crystal; system; functional; remark; result
AlN(10-10) fully covered with Al–NH2 and N–H groups (one adsorbate per top-layer Al or N); "band of the Al-N stretch of NH2 bonded to Al (mixed with the rock of NH2 bonded to Al; motion of the slab's own bonds; 4 modes per cell) at the reacting site before the step N-H* + Hf(NEtMe)4 → N-Hf(NEtMe)3* + HNEtMe, A_cell = 0.9 nm²"; r2SCAN+rVV10; -; "bond length averaged over the stretching bonds 1.829 Å; Cartesian spring constant between the bonded atoms along the internuclear axis 15.4 eV/Å²; participation of the named motion in the band 61 %"
amorphous InGaZnO4 slab bearing 6.9 OH per square nanometer of surface; "band of the Al-C stretch of CH3 bonded to Al (mixed with the skeletal bend at Al bonded to C and three O; rock of CH3 bonded to Al; one mode per cell) at the reacting site before the step O-AlMe(OiPr)* + H2O → O-Al(OH)(OiPr)* + CH4 (earlier: AlMe2(OiPr) monomer binds at O-H and loses Me as CH4), A_cell = 1.2 nm²"; rev-vdW-DF2; one small patch, and a learned potential made the glass; bond length averaged over the stretching bonds 1.955 Å
hydroxylated α-Al2O3(0001) (15.3 bridging OH/nm²); "band of the O-H stretch of OH bonded to two Al (the lower in wavenumber of 2 such; 2 modes per cell) at the reacting site before the step O-H* + HfBr4 → O-HfBr3* + HBr, A_cell = 1.4 nm²"; r2SCAN+rVV10; -; "bond length averaged over the stretching bonds 0.961 Å; Cartesian spring constant between the bonded atoms along the internuclear axis 49.2 eV/Å²"
hydroxylated (101) face of α-cristobalite SiO2 with 4.9 OH nm⁻² present as single silanols; "band of the Si-O stretch of OH bonded to Si (mixed with the bend of OH bonded to Si; motion of the slab's own bonds; the lower in wavenumber of 2 such; one mode per cell) at the reacting site after the step O-H* + HfCp2Cl2 → O-Hf(C5H5)2Cl* + HCl, A_cell = 1.6 nm²"; r2SCAN+rVV10; the product may have lower forms; "bond length averaged over the stretching bonds 1.626 Å; Cartesian spring constant between the bonded atoms along the internuclear axis 26.8 eV/Å²; participation of the named motion in the band 43 %"
Ru(0001) with no preadsorbed species; "band of the W-F stretch of F bonded to Ru and W (the higher in wavenumber of 2 such; one mode per cell) at the reacting site after the step WF6 → WF5* + F*, A_cell = 1.0 nm²"; rev-vdW-DF2; the product may have lower forms; bond length averaged over the stretching bonds 2.038 Å
Si0.5Ge0.5(100), with OH on each dimer's Si and H on its Ge, on alternate sides of the row; band of the symmetric N-C stretch of CH3 bonded to N (3 modes per cell) at the reacting site after the step O-H* + Hf(NMe2)4 → O-Hf(NMe2)3* + HNMe2, A_cell = 1.2 nm²; r2SCAN+rVV10; "one random arrangement of the alloy; the product may have lower forms"; "bond length averaged over the stretching bonds 1.449 Å; Cartesian spring constant between the bonded atoms along the internuclear axis 20.4 eV/Å²; participation of the named motion in the band 69 %"
4H-SiC(0001) surface with each topmost Si atom terminated by one OH group; "band of the O-H stretch of hydrogen-bonded OH bonded to Hf and Si (the lower in wavenumber of 2 such; one mode per cell) at the reacting site after the step O-H* + Hf(NMe2)4 → O-Hf(NMe2)3* + HNMe2, A_cell = 1.0 nm²"; rev-vdW-DF2; "an idealized termination; the product may have lower forms"; bond length averaged over the stretching bonds 0.999 Å
hydroxylated (-111) face of monoclinic-phase HfO2 with singly coordinated OH at 2.3 nm⁻² and bridging OH at 2.3 nm⁻²; band of the O-H stretch of OH bonded to Hf (one mode per cell) at the reacting site before the step O-H* + InMe3 → O-InMe2* + CH4, A_cell = 1.3 nm²; DFT-PBEsol; -; bond length averaged over the stretching bonds 0.972 Å